First-principles data

According to r2SCAN+U, Zn5Fe18O32 [I-4] has a shear elastic modulus of 71 GPa and a Young's modulus of 185 GPa.